Calculated properties

When a surface O atom (bonded to 3 Al, and to Hf of the adsorbate; 1.9 Å below the adsorbate-free surface's top heavy atom) beside intact adsorbed Hf(OiPr)4 on amorphous Al2O3 with 7.2 OH per nm² (coverage 0.45 per nm²) is calculated with r2SCAN on r2SCAN+rVV10 geometries (remark: one small patch, and a learned potential made the glass; the surface is metastable, as it has a lower form), the Bader charge of O (ground state) is -1.63 e and the Bader charge of O (with the core hole, counting its charge) is -0.94 e.
When a surface O atom (bonded to 2 Zr, and to Zr of the adsorbate; 0.3 Å below the adsorbate-free surface's top heavy atom) beside the adsorbed product of the step O-H* + (O)2Zr(NMe2)2* → (O)3Zr(NMe2)* + HNMe2 (earlier: Zr(NMe2)4 binds at O-H and loses NMe2 as HNMe2, then the grafted group loses NMe2 as HNMe2 to another O-H) on hydroxylated monoclinic ZrO2(-111), with 4.5 bridging OH per nm² (coverage 0.75 per nm²) is calculated with r2SCAN on r2SCAN+rVV10 geometries (remark: the product may have lower forms), the Bader charge of O (ground state) is -1.33 e and the Bader charge of O (with the core hole, counting its charge) is -0.81 e.
When the Zr_La–Y_La center in hexagonal lanthanum sesquioxide (P3̄m1) (charge state -1) is calculated with r2SCAN, the Bader charge of O (one atom 4.1 Å from the defect's centre) is -1.43 e, the Bader charge of O (mean over 2 atoms 4.2 Å from the defect's centre) is -1.41 e, the Bader charge of O (one atom 4.4 Å from the defect's centre) is -1.45 e and the Bader charge of La (mean over 3 atoms 4.5 Å from the defect's centre) is 2.08 e.
When an O atom (in C12H10Co2O6; bonded to C, and to Hf of the surface; O-C 1.17 Å, O-surface Hf 2.55 Å; one of 2 alike) of reacted dicobalt hexacarbonyl tert-butylacetylene (rearranged) on bare monoclinic HfO2(-111) (coverage 0.76 per nm²) is calculated with r2SCAN on r2SCAN+rVV10 geometries (remark: other products may be lower; less sure, as electrons probably drifted into a level that the hole pulls down), the Bader charge of O (with the core hole, counting its charge) is -0.74 e and the adsorbate's gain of Bader electrons with the core hole (which overstates the charge transfer) is 0.16.
We ran r2SCAN on P on Si's site next to interstitial H in ZrSiO4 (I41/amd) (charge -2) and found that its Bader charge of O (one atom 1.8 Å from the defect's centre, the lower in value of 2 sorts there) is -1.40 e, its Bader charge of O (one atom 1.8 Å from the defect's centre, the higher in value of 2 sorts there) is -1.32 e, its Bader charge of O (one atom 2.1 Å from the defect's centre) is -1.43 e, its Bader charge of O (one atom 2.3 Å from the defect's centre) is -1.19 e, its Bader charge of O (one atom 2.8 Å from the defect's centre) is -1.49 e and its Bader charge of O (one atom 2.9 Å from the defect's centre) is -1.49 e.
When a surface O atom (bonded to 3 Y, and to Mo of the adsorbate; 0.2 Å below the adsorbate-free surface's top heavy atom) beside reacted MoO2Cl2 (split into ClMoO2 (on O and Y) and Cl (on Y)) on fluorinated bixbyite Y₂O₃(111) surface (3.1 bridging F/nm²) (at a coverage of 0.52/nm²) is calculated with r2SCAN on r2SCAN+rVV10 geometries (remark: other products may be lower), the Bader charge of O (ground state) is -1.20 e and the Bader charge of O (with the core hole, counting its charge) is -0.75 e.
We ran r2SCAN on r2SCAN+rVV10 geometries on a surface O atom (bonded to Si, and to Sb of the adsorbate; 0.4 Å below the adsorbate-free surface's top heavy atom) beside the adsorbed product of the step O-SbBr2* + H2O → O-SbBr(OH)* + HBr (earlier: SbBr3 binds at O-H and loses Br as HBr) on hydroxylated α-cristobalite SiO₂(101) (single silanols, 4.9 OH/nm²) (at a coverage of 0.61/nm²) (remark: the product may have lower forms) and found that its Bader charge of O (ground state) is -1.46 e.
When an O atom (bonded to 1 Ti at 2.04 Å, 2 Hf at 2.12 to 2.20 Å and 1 La at 2.51 Å; bonded to the added La; 2.1 Å into the amorphous HfO2 from the electrode's outer plane) at La on Hf's site (2.7 Å into the amorphous HfO2 from the electrode's outer plane) in a stack of a-HfO₂ between two Ti₃AlC(001) contacts is calculated with r2SCAN (remark: one small model of the interface; the stack's own moments are left out), the Bader charge of O (ground state) is -1.41 e and the gain of electrons on the atom with a core hole (in the bands within about 1 eV of the Fermi level) is -0.01.
When Ta on Hf's site next to interstitial O in HfZrO4 (Pc) (polar orthorhombic phase, Hf and Zr in alternate (001) planes, charge -1) is calculated with r2SCAN, the Bader charge of O (one atom 4.7 Å from the defect's centre) is -1.30 e, the Bader charge of O (one atom 4.9 Å from the defect's centre) is -1.35 e, the Bader charge of Hf (one atom 5.1 Å from the defect's centre) is 2.67 e, the Bader charge of O (one atom 5.3 Å from the defect's centre) is -1.29 e, the Bader charge of Zr (one atom 5.5 Å from the defect's centre) is 2.66 e and the Bader charge of O (one atom 6.0 Å from the defect's centre) is -1.33 e.
We ran r2SCAN on r2SCAN+rVV10 geometries on a surface O atom (bonded to 3 Ru, and to Ru of the adsorbate; 0.1 Å above the adsorbate-free surface's top heavy atom) beside intact adsorbed (benzene)(1,3-cyclohexadiene)ruthenium on Ru(0001) with a quarter monolayer of atomic oxygen adsorbed at hcp hollows in a (2×2) arrangement (at a coverage of 0.99/nm²) (remark: partly dissociated, with a bond stretched by over 18%; at best metastable, as a reacted form is lower) and found that its Bader charge of O (ground state) is -0.93 e and its Bader charge of O (with the core hole, counting its charge) is -0.69 e.
We ran r2SCAN on r2SCAN+rVV10 geometries on a surface O atom (bonded to 2 H and Ga; donating an H bond to Br; 0.2 Å below the adsorbate-free surface's top heavy atom) beside reacted HBr (split into Br (on Ga) and H (on O)) on hydroxylated β-Ga₂O₃(010) at a terminal OH coverage of 5.8 nm⁻² and a bridging OH coverage of 5.8 nm⁻² (at a coverage of 0.73/nm²) (remark: other products may be lower) and found that its Bader charge of O (ground state) is -1.32 e and its Bader charge of O (with the core hole, counting its charge) is -1.24 e.
We ran r2SCAN on Hf on Ge's site next to interstitial H in α-quartz GeO2 (P3121) (charge +1, atom: O with 1 H at 1.02 Å, 1 Ge at 1.83 Å and 1 Hf at 2.08 Å, 1.0 Å from the defect) and found that its Bader charge of O (ground state) is -1.34 e and its change in the Bader charge of O (from the perfect crystal) is -0.08 e.
When the Vac_In–Ti_In center in cubic diindium trioxide (defect charge -2, sites: In (6 × O at 2.18 Å) and In (6 × O at 2.13–2.23 Å)) is calculated with r2SCAN, the Bader charge of O (mean over 2 atoms 1.5 Å from the defect's centre) is -1.19 e, the Bader charge of O (mean over 3 atoms 2.8 Å from the defect's centre) is -1.27 e, the Bader charge of In (one atom 2.8 Å from the defect's centre) is 1.93 e, the Bader charge of In (one atom 2.9 Å from the defect's centre) is 1.93 e, the Bader charge of O (one atom 3.0 Å from the defect's centre) is -1.25 e and the Bader charge of O (one atom 3.2 Å from the defect's centre) is -1.30 e.
When an O atom (in O3Ru; bonded to Ru, and to Si of the surface; O-Ru 2.10 Å, O-surface Si 1.58 Å) of reacted RuO4 (split into O3Ru (on Co and Si) and O (on Co and Si)) on clean Si-Co-Si trilayer-terminated CoSi₂(111) (at a coverage of 0.91/nm²) is calculated with r2SCAN on r2SCAN+rVV10 geometries (remark: other products may be lower), the Bader charge of O (ground state) is -1.34 e, the Bader charge of O (with the core hole, counting its charge) is -0.85 e and the adsorbate's gain of Bader electrons with the core hole (which overstates the charge transfer) is 0.70.
We ran r2SCAN on the Si_Hf–B_Si center in zircon-type hafnium(IV) silicate (charge state -1) and found that its Bader charge of O (one atom 3.1 Å from the defect's centre) is -1.48 e, its Bader charge of Hf (one atom 3.2 Å from the defect's centre) is 2.72 e, its Bader charge of Hf (one atom 4.0 Å from the defect's centre) is 2.73 e, its Bader charge of O (mean over 2 atoms 4.3 Å from the defect's centre) is -1.47 e, its Bader charge of Si (one atom 5.0 Å from the defect's centre) is 3.19 e and its Bader charge of O (one atom 6.2 Å from the defect's centre) is -1.46 e.
When an O atom (in H2O, which has no bond to the surface; bonded to 2 H) of reacted H2O2 (split into H2O (with no bond to the surface) and O (on Si)) on (111) face of silicon whose topmost atoms each carry a single chlorine atom (at a coverage of 0.87/nm²) is calculated with r2SCAN on r2SCAN+rVV10 geometries (remark: other products may be lower), the Bader charge of O (ground state) is -1.22 e, the Bader charge of O (with the core hole, counting its charge) is -0.73 e and the adsorbate's gain of Bader electrons with the core hole (which overstates the charge transfer) is 0.07.